{"compound": "an O vacancy near the interface of Al2O3 on Al0.25Ga0.75N(0001)", "system": "4.8 Å into the amorphous Al2O3 from interface 1, the Ga face, (0001), of Al0.25Ga0.75N against Al2O3, total charge +2, reaction: H in the O vacancy + H on a nearby anion → the vacancy + H2", "method": "HISS + transition-state theory with a kT/h prefactor", "remark": "one path at one site in one model; not checked against measurements", "log10 of the zero-point-corrected forward rate per second (at 125 °C)": -2.4, "log10 of the zero-point-corrected forward rate per second (at 400 °C)": 4.1, "log10 of the zero-point-corrected reverse rate per second (at 125 °C)": 7.9, "log10 of the zero-point-corrected reverse rate per second (at 400 °C)": 10.2}
{"compound": "(2×1)-reconstructed Si0.5Ge0.5(100) surface with each dimer atom terminated by one hydrogen atom", "system": "etch step (*Ge)(*Si)Ge(OH)2 + H2O(g) → (*Ge)Ge(OH)3 + *SiH (H2O breaking the Ge-Si back bond; once the site has reacted with 1 H2O), reacting Ge with initial Ge–O 1.79, 1.80 Å, Ge–Si 2.40 Å and Ge–Ge 2.44 Å, 2.40 Å bond cleaved, 1.22 nm² supercell", "method": "HSE06-D3(BJ)//r2SCAN+rVV10 with a ωB97M-V cluster correction", "remark": "r2SCAN+rVV10 missed its lab check on barriers; one random arrangement of the alloy", "activation barrier (from the adsorbed state) [eV]": 1.77, "transition-state energy (relative to the separated reactants) [eV]": 1.32, "reverse barrier [eV]": 1.35}
{"compound": "H* release from Mo((CH3)3CN)2(N(CH3)2)2* to form Mo((CH3)3CN)2(CH3NCH2)(N(CH3)2)* on Mo(321) bearing a coadsorbed Si layer of 5.4 atoms per nm²", "system": "in-plane cell area 1.67 nm²", "method": "harmonic transition-state theory on RPBE//rev-vdW-DF2", "remark": "may be too fast, as any rise to the separated fragments isn't counted; the reactant is unbound in this method, so this means little", "log10 of the forward rate constant in s⁻¹ (200 °C)": 9.1, "log10 of the forward rate constant in s⁻¹ (300 °C)": 9.9, "log10 of the forward rate constant in s⁻¹ (400 °C)": 10.5}
{"compound": "diamond-cubic germanium", "system": "bismuth–carbon defect pair (Bi(Ge)–C(Ge)), at the measured lattice, charge 0, C3v symmetry, local vibrational mode: the highest of 2, 2-fold degenerate", "method": "DFT-PBEsol", "remark": "the cell may be too small", "harmonic wavenumber (64-site cell, one k-point) [cm-1]": 511}
{"compound": "the aqueous conversion of [MoOCl2(OH)3]²⁻ (octahedral, doublet) to [MoO2Cl2(OH)]²⁻ (trigonal bipyramidal, doublet)", "system": "balanced by liquid water", "method": "ωB97M-V/SMD//B3LYP-D4 with 12 explicit outer waters and a learned potential's vibrations", "remark": "not checked against measurements; unsure by about 10 kJ/mol", "standard Gibbs energy change at 25 °C [kJ/mol]": 14.0}
{"compound": "amorphous Ga2O3 (a-Ga2O3)", "system": "O atom (bonded to 3 Ga at 1.83 to 2.18 Å), pristine, quenched model 8", "method": "r2SCAN with semicore states", "remark": "such values missed their lab check; a learned potential made the glass", "quadrupole coupling C_Q of ¹⁷O [MHz]": 5.97}
{"compound": "hydrolytic cleavage of the germanium–selenium bond of the GeSe model compound GeH2(OH)-SeGeH3 by H2O in an aqueous medium", "system": "adduct-free direct route in pure H₂O, 3 explicit waters in addition to the reactants", "method": "PBE0-D3(BJ)/SMD//B3LYP-D4", "remark": "this method missed its lab check; the change with temperature is unreliable", "log10 of the Eyring rate per bond in s⁻¹ (80 °C, in pure water)": 1.4, "log10 of the Eyring rate per bond in s⁻¹ (160 °C, in pure water)": 1.9}
{"compound": "a-InGaZnO (In:Ga:Zn = 2:1:1)", "system": "Zn atom (bonded to 4 O; 3.03 Å from the defect) at an O vacancy with one H 2.9 Å away (charge -1; as H on metal; the missing O was bonded to 2 In, 1 Ga and 1 Zn; the metals nearest to the vacant site are Ga at 1.6 Å, In at 1.9 Å, Zn at 2.3 Å, In at 2.3 Å and Zn at 3.0 Å)", "method": "LAK on r2SCAN geometries", "remark": "such values missed their lab check; a learned potential made the glass; it may ionize in a larger cell; metals trap two of the electrons, and in HSE06 such forms are almost never as stable as charge +1", "quadrupole coupling C_Q of ⁶⁷Zn [MHz]": 22.5}
{"compound": "Mo3Si (trimolybdenum silicide)", "space_group": "Pm-3n", "system": "palladium diffusing by the vacancy mechanism, Mo sublattice, paired with V_Mo, rich limits at the elemental references or the onset of spontaneous vacancy formation, other compounds not considered", "method": "DFT-r2SCAN", "remark": "this method missed its lab check; an upper bound; diffusion in real samples may be far faster", "activation energy of diffusion with equilibrium vacancies (Mo-rich) [eV]": 4.17, "activation energy of diffusion with equilibrium vacancies (Si-rich) [eV]": 3.73}
{"compound": "In-Zn-O in the amorphous phase (In:Zn at. ratio 1:2)", "system": "In atom (bonded to 5 O; to 6 O without the defect; 3.88 Å from the defect) at interstitial H (charge +1; as a hydroxyl; nearest metals Zn at 2.5 Å, Zn at 2.5 Å, Zn at 2.7 Å, Zn at 2.7 Å and In at 2.8 Å)", "method": "HSE06 on r2SCAN geometries", "remark": "such values missed their lab check, which had only other elements; a learned potential made the glass", "quadrupole coupling C_Q of ¹¹⁵In [MHz]": 227}
{"compound": "In-Ga-O in the amorphous phase (In:Ga at. ratio 3:1)", "system": "In atom (bonded to 5 O; 3.93 Å from the defect) at an O vacancy holding one H (charge -1; as H on metal; the missing O was bonded to 3 In and 1 Ga; nearest metals Ga at 1.7 Å, In at 1.9 Å, In at 2.4 Å, In at 2.5 Å and In at 3.6 Å)", "method": "HSE06 on r2SCAN geometries", "remark": "such values missed their lab check, which had only other elements; a learned potential made the glass; it may ionize in a larger cell; metals trap two of the electrons, and in HSE06 such forms are almost never as stable as charge +1", "quadrupole coupling C_Q of ¹¹⁵In [MHz]": 353}
{"compound": "fourth intermediate in the aqueous cleavage of the Ge-O bond of GeF3-OSi(OH)3 (a cluster model of a silicate of Ge) by H3PO4", "system": "3 further explicit waters, etchant at 1 mol/L, associative path; at this point: adduct", "method": "B3LYP-D4/C-PCM", "Ge-O distance (bond to the leaving group) [Å]": 1.974}
{"compound": "Rh", "space_group": "Fm-3m", "system": "Cu-N pair (Cu on Rh's site and interstitial N), 108-site supercell, 2.03 Å apart, sharing 4 host neighbours, N beside 5 Rh", "method": "PBEsol on rescaled r2SCAN geometries", "remark": "not checked against measurements", "binding energy (positive if they attract) [eV]": 0.149}
{"compound": "the gas-phase dissociative electron attachment e⁻ + YCp2(SH) → YCp2⁻ + SH", "method": "r2SCAN-D4//ωB97X-D3(BJ)", "remark": "not checked against measurements", "thermochemical threshold energy at 0 K [eV]": 3.73}
{"compound": "antipolar orthorhombic (Pbca) HfO2 doped with 6.25 cat.% Sc, charge-compensated by oxygen vacancies on 1.56% of the O sites", "system": "lattice-matched to the polar phase's (001) plane under +3% biaxial strain, own minimum-energy orientation, cation disorder from a single Hf30Sc2O63 SQS", "method": "DFT (LDA)", "remark": "not checked against measurements", "shortest edge of the pseudocubic cell [Å]": 4.832, "middle edge of the pseudocubic cell [Å]": 5.126, "longest edge of the pseudocubic cell [Å]": 5.329}
{"compound": "ordered Hf0.5Zr0.5O2", "space_group": "P-1", "system": "cobalt at an interstitial site, alloy with an ordered atomic arrangement", "method": "r2SCAN with HSE06 band edges", "remark": "a lower state may be missing; less sure for a partly filled d or f shell; the host's gap may be too narrow", "transition level above valence band (+3/+2) [eV]": 1.34, "transition level below conduction band (+3/+2) [eV]": 4.03, "transition level above valence band (+2/+1) [eV]": 3.02, "transition level below conduction band (+2/+1) [eV]": 2.36, "transition level above valence band (+1/0) [eV]": 4.11, "transition level below conduction band (+1/0) [eV]": 1.27}